NbWSe2Te2 (space group P-6m2)
functional: optB88-vdW
N(E) within ~0.2 eV of EF: 0.660 states/eV per atom

RuSi2 (space group I4/mcm)
functional: HSEsol
N(E) within ~0.2 eV of EF: 0.337 states/eV per atom

IrNi (space group Pm-3m)
functional: vdW-DF2
N(E) within ~0.2 eV of EF: 1.500 states/eV per atom
average band velocity magnitude at EF: 3.531 10⁵ m/s
elastic stiffness constant C11: 192.7 GPa
elastic stiffness constant C12: 214.8 GPa
elastic stiffness constant C44: 146.0 GPa

YNbGe (space group P4/nmm)
functional: OFR2
N(E) within ~0.2 eV of EF: 1.054 states/eV per atom

Sc2RuIr (space group P4/mmm), in the Sc2RuNi lattice
functional: OFR2
remark: doubtful
N(E) within ~0.2 eV of EF: 0.370 states/eV per atom

RuIrNiAl3 (space group P4mm)
functional: LDA
N(E) within ~0.2 eV of EF: 0.268 states/eV per atom

Ti2PtSSe5 (space group P3m1), at 4 GPa
functional: MN15-L
N(E) within ~0.2 eV of EF: 0.176 states/eV per atom

MgHfAu2 (space group Fm-3m)
functional: SOGGA
N(E) within ~0.2 eV of EF: 0.479 states/eV per atom
average band velocity magnitude at EF: 6.659 10⁵ m/s